Computed values

Compound	Symmetry	Theory	Calculated smallest direct band-gap energy Eg,dir [eV]
tetragonal BaMn3S4	I-42d	r²SCAN	2.06
monoclinic NaLaTaMoO6	P21	HSE	2.63